First-principles data

formula  space group  case  theory  remark  result
c-boron nitride  -  vacancy–sulfur defect pair (V(N)–S(N)), charge +1, spin 1/2, about Cs symmetry, nucleus: B with 4 N at 1.55 to 1.57 Å, 2.45 Å from the atom with the most spin, mean of 2 alike  r²SCAN on HSE06 geometries  a lower, rearranged state exists; in a test radical the isotropic part was over 25% off the all-electron value  isotropic hyperfine parameter a for ¹¹B 9.18 MHz; dipolar hyperfine coupling T of ¹¹B (A∥ = a_iso + 2T) 1.05 MHz
sinoite (disilicon dinitride oxide)  -  boron–aluminum defect pair (B(Si)–Al(Si)), charge 0, spin 1, about C1 symmetry, nucleus: B with 1 O at 1.44 Å and 3 N at 1.54 to 1.66 Å, part of the defect, 1.58 Å from the atom with the most spin  DD-PBE0 on HSE06 geometries  -  isotropic hyperfine parameter a for ¹¹B -17.6 MHz; dipolar hyperfine coupling T of ¹¹B (A∥ = a_iso + 2T) 1.08 MHz; boron-11 quadrupole coupling constant (QCC) 0.94 MHz; Voronoi spin population of the atom -0.021 electrons
3C-SiC  F-43m  B on Si's site next to B on Si's site, 3C polytype, charge -1, spin 1/2, about Cs symmetry, nucleus: B with 3 C at 1.65 to 1.66 Å, part of the defect, 2.48 Å from the atom with the most spin  r²SCAN on HSE06 geometries  in a test radical the isotropic part was over 25% off the all-electron value  isotropic hyperfine parameter a for ¹¹B -3.74 MHz; dipolar hyperfine coupling T of ¹¹B (A∥ = a_iso + 2T) 3.36 MHz